Calculated properties

When TiW7 [Im-3m] is calculated with DFT (r2SCAN), the ⟨γ⟩_Wulff is 3.51 J/m2, the particle flatness (Wulff model) is 1, the Wulff shape elongation is 1, the particle sphericity from the Wulff construction is 0.96 and the energy of formation for a particle 5 nanometres in size is 0.374 eV/atom. When Bi3Cd5O12 [R-3] is calculated with DFT (r2SCAN), the ⟨γ⟩_Wulff is 0.666 J/m2, the relative area of the most exposed facet family in the Wulff construction is 31 %, the particle flatness (Wulff model) is 1.27, the Wulff shape elongation is 1, the particle sphericity from the Wulff construction is 0.89 and the energy of formation for a particle 5 nanometres in size is -0.989 eV/atom. When Ca3SnTe4 [R-3m] is calculated with r2SCAN+rVV10, the ⟨γ⟩_Wulff is 0.414 J/m2, the particle flatness (Wulff model) is 1.21, the Wulff shape elongation is 1, the particle sphericity from the Wulff construction is 0.84 and the energy of formation for a particle 5 nanometres in size is -1.373 eV/atom. We ran r2SCAN+rVV10 on RhGeTe4 [P2/m] and found that its ⟨γ⟩_Wulff is 0.46 J/m2, its relative area of the most exposed facet family in the Wulff construction is 42 %, its particle flatness (Wulff model) is 2.05, its Wulff shape elongation is 1.02, its particle sphericity from the Wulff construction is 0.85 and its energy of formation for a particle 5 nanometres in size is -0.146 eV/atom. When TiV2 [I4/mmm] is calculated with DFT-PBEsol, the ⟨γ⟩_Wulff is 2.31 J/m2, the relative area of the most exposed facet family in the Wulff construction is 37.9 %, the particle flatness (Wulff model) is 1.04, the Wulff shape elongation is 1, the particle sphericity from the Wulff construction is 0.95 and the energy of formation for a particle 5 nanometres in size is 0.300 eV/atom. We ran DFT (r2SCAN) on Ti2AlB2 [P-6m2] and found that its ⟨γ⟩_Wulff is 2.503 J/m2, its relative area of the most exposed facet family in the Wulff construction is 45 %, its particle flatness (Wulff model) is 1.12, its Wulff shape elongation is 1, its particle sphericity from the Wulff construction is 0.95 and its energy of formation for a particle 5 nanometres in size is -0.594 eV/atom. When Sc5Se4S [R-3m] is calculated with DFT (r2SCAN), the ⟨γ⟩_Wulff is 0.56 J/m2, the relative area of the most exposed facet family in the Wulff construction is 97 %, the particle flatness (Wulff model) is 1, the Wulff shape elongation is 1.01, the particle sphericity from the Wulff construction is 0.81 and the energy of formation for a particle 5 nanometres in size is -1.761 eV/atom. We ran r2SCAN+rVV10 on ScHf2Sn [Cmcm] and found that its ⟨γ⟩_Wulff is 1.71 J/m2, its particle flatness (Wulff model) is 1.13, its Wulff shape elongation is 1.04, its particle sphericity from the Wulff construction is 0.94 and its energy of formation for a particle 5 nanometres in size is -0.036 eV/atom. When Ti4AlSi7 [Pmm2] is calculated with DFT (r2SCAN), the ⟨γ⟩_Wulff is 1.78 J/m2, the relative area of the most exposed facet family in the Wulff construction is 33 %, the particle flatness (Wulff model) is 1.001, the Wulff shape elongation is 1.1, the particle sphericity from the Wulff construction is 0.94 and the energy of formation for a particle 5 nanometres in size is -0.353 eV/atom. We ran DFT (r2SCAN) on Ba4LaO5 [R-3m] (face: (1 0 10)) and found that its ⟨γ⟩_Wulff is 0.42 J/m2, its particle flatness (Wulff model) is 1, its Wulff shape elongation is 1.04 and its energy of formation for a particle 5 nanometres in size is -2.751 eV/atom. We ran DFT (r2SCAN) on ScHfSb [P4/nmm] and found that its ⟨γ⟩_Wulff is 1.14 J/m2, its relative area of the most exposed facet family in the Wulff construction is 35 %, its particle flatness (Wulff model) is 1.5, its Wulff shape elongation is 1, its particle sphericity from the Wulff construction is 0.90 and its energy of formation for a particle 5 nanometres in size is -0.538 eV/atom. When MoCrB2 [I41md] is calculated with DFT (r2SCAN), the ⟨γ⟩_Wulff is 2.99 J/m2, the particle flatness (Wulff model) is 1, the Wulff shape elongation is 1.01, the particle sphericity from the Wulff construction is 0.94 and the energy of formation for a particle 5 nanometres in size is -0.220 eV/atom. When In3Se2S2 [C2/m] is calculated with r2SCAN+rVV10, the ⟨γ⟩_Wulff is 0.41 J/m2, the relative area of the most exposed facet family in the Wulff construction is 29 %, the particle flatness (Wulff model) is 1.351, the Wulff shape elongation is 1.02, the particle sphericity from the Wulff construction is 0.89 and the energy of formation for a particle 5 nanometres in size is -0.601 eV/atom. When Ti2Sn [P63/mmc] is calculated with DFT-PBEsol, the ⟨γ⟩_Wulff is 1.646 J/m2, the relative area of the most exposed facet family in the Wulff construction is 48 %, the particle flatness (Wulff model) is 1, the Wulff shape elongation is 1.05, the particle sphericity from the Wulff construction is 0.94 and the energy of formation for a particle 5 nanometres in size is -0.155 eV/atom. When Gd3YO6 [Ia-3] is calculated with r2SCAN+rVV10, the ⟨γ⟩_Wulff is 1.17 J/m2, the particle flatness (Wulff model) is 1, the Wulff shape elongation is 1 and the energy of formation for a particle 5 nanometres in size is -3.651 eV/atom. When TaPt6Zn [Fm-3m] (face: (1 0 0)) is calculated with DFT (r2SCAN), the ⟨γ⟩_Wulff is 2.04 J/m2, the particle flatness (Wulff model) is 1, the Wulff shape elongation is 1, the particle sphericity from the Wulff construction is 0.94, the energy of formation for a particle 5 nanometres in size is -0.349 eV/atom and the {100} Wulff area fraction is 6 %. We ran r2SCAN+rVV10 on Ti2Ge [I4/mmm] and found that its ⟨γ⟩_Wulff is 2.02 J/m2, its relative area of the most exposed facet family in the Wulff construction is 46 %, its particle flatness (Wulff model) is 1.04, its Wulff shape elongation is 1, its particle sphericity from the Wulff construction is 0.94 and its energy of formation for a particle 5 nanometres in size is -0.406 eV/atom. We ran r2SCAN+rVV10 on Li4MgAl [P3m1] and found that its ⟨γ⟩_Wulff is 0.76 J/m2, its relative area of the most exposed facet family in the Wulff construction is 24 %, its particle flatness (Wulff model) is 1.16, its Wulff shape elongation is 1, its particle sphericity from the Wulff construction is 0.96 and its energy of formation for a particle 5 nanometres in size is 0.029 eV/atom. We ran r2SCAN+rVV10 on HfTiN2 [R-3m] (face: (2 1 10)) and found that its ⟨γ⟩_Wulff is 1.896 J/m2, its relative area of the most exposed facet family in the Wulff construction is 93 %, its particle flatness (Wulff model) is 1, its Wulff shape elongation is 1, its particle sphericity from the Wulff construction is 0.82 and its energy of formation for a particle 5 nanometres in size is -1.793 eV/atom. When MnCo2Ga8 [I4/mmm] is calculated with DFT (r2SCAN), the ⟨γ⟩_Wulff is 1.18 J/m2, the particle flatness (Wulff model) is 1, the Wulff shape elongation is 1.091, the particle sphericity from the Wulff construction is 0.94 and the energy of formation for a particle 5 nanometres in size is -0.023 eV/atom. We ran DFT-PBEsol on NbSi [Cmcm] and found that its ⟨γ⟩_Wulff is 1.65 J/m2, its relative area of the most exposed facet family in the Wulff construction is 78 %, its particle flatness (Wulff model) is 1.06, its Wulff shape elongation is 1.2, its particle sphericity from the Wulff construction is 0.87 and its energy of formation for a particle 5 nanometres in size is -0.428 eV/atom. When NdPd3Si2 [Imma] is calculated with DFT (r2SCAN), the ⟨γ⟩_Wulff is 1.24 J/m2, the relative area of the most exposed facet family in the Wulff construction is 28.6 %, the particle flatness (Wulff model) is 1.09, the Wulff shape elongation is 1, the particle sphericity from the Wulff construction is 0.95 and the energy of formation for a particle 5 nanometres in size is -0.665 eV/atom. We ran r2SCAN+rVV10 on hcp Tc [P63/mmc] and found that its ⟨γ⟩_Wulff is 3.208 J/m2, its relative area of the most exposed facet family in the Wulff construction is 18 %, its particle flatness (Wulff model) is 1.06, its Wulff shape elongation is 1, its particle sphericity from the Wulff construction is 0.96 and its energy of formation for a particle 5 nanometres in size is 0.352 eV/atom. When TaPd [P4/nmm] is calculated with DFT-PBEsol, the ⟨γ⟩_Wulff is 2.43 J/m2, the relative area of the most exposed facet family in the Wulff construction is 29 %, the particle flatness (Wulff model) is 1.13, the Wulff shape elongation is 1, the particle sphericity from the Wulff construction is 0.95 and the energy of formation for a particle 5 nanometres in size is -0.070 eV/atom.